Calculated properties

[r2SCAN] cubic LiF (lithium fluoride) (#225), tensile loading in the [110] direction, uniaxial stress state: interatomic distance of the most elongated Li-F neighbor pair at 0% strain in tension = 1.995 Å, interatomic distance of the most elongated Li-F neighbor pair at 1% strain in tension = 2.004 Å, interatomic distance of the most elongated Li-F neighbor pair at 2.5% strain in tension = 2.018 Å, interatomic distance of the most elongated Li-F neighbor pair at 5% strain in tension = 2.043 Å, interatomic distance of the most elongated Li-F neighbor pair at 7.5% strain in tension = 2.068 Å, interatomic distance of the most elongated Li-F neighbor pair at 10% strain in tension = 2.095 Å